crystal; symmetry; case; method; remark; result
VSiC2; No. 186; -; PBEsol; -; density of states within about 0.2 eV of the Fermi level 0.542 states/eV per atom
TiNi; No. 123; -; PBEsol; -; "density of states within about 0.2 eV of the Fermi level 1.320 states/eV per atom; mean Fermi velocity 3.513 10⁵ m/s"
Heusler ZnCo2Ge; -; -; vdW-DF-cx; -; "density of states within about 0.2 eV of the Fermi level 0.664 states/eV per atom; mean Fermi velocity 2.603 10⁵ m/s; spin polarisation near the Fermi level 11.77 %; largest spin moment on one atom 0.057 μB"
HfCrN2; No. 187; same cell size and shape as HfMoN2; PBE; doubtful; "density of states within about 0.2 eV of the Fermi level 0.486 states/eV per atom; mean Fermi velocity 1.396 10⁵ m/s"